Calculated properties

Within PBEsol on HSE06 geometries, Br on O's site in bixbyite In2O3 in Ia-3 (charge +2, spin 1/2, about C1 symmetry, nucleus: Br with 1 O at 2.36 Å and 4 In at 2.48 to 2.97 Å, part of the defect, 2.36 Å from the atom with the most spin) (remark: the isotropic part lacks core polarization) is found to have a ⁷⁹Br Fermi-contact hyperfine constant of 293 MHz and an anisotropic ⁷⁹Br hyperfine constant b (A∥ = a + 2b) of 219 MHz.